Calculated properties

At the r2SCAN level, a single N-for-O substitution in a low-density model of amorphous InGaZnO4 at 5.53 g/cm³ (in place of an O atom that had two Ga neighbors at 1.81 and 1.90 Å and one In neighbor at 2.14 Å) (remark: a learned potential made the glass; not checked against measurements, and a related check on crystals missed; a single hole may be bound too weakly; one site in one model) shows an effective correlation energy U of 1.09 eV.

At the r²SCAN+rVV10 level, TiCl4 adsorbed on a full inhibitor layer of aniline (bound by aniline → C6H6N* + ½ H2; 4.5 per nm²), less one molecule per cell, on clean TiN(100) (slab cell with a surface area of 1.78 nm²) shows a shortest distance from the molecule's Cl to the surface's Ti of 2.39 Å, a shortest distance from the molecule's Ti to the surface's N of 2.11 Å, a height of the precursor's Ti above the undisturbed layer's top heavy atom of -3.4 Å and a net Bader charge of the adsorbed molecule of -0.61 e.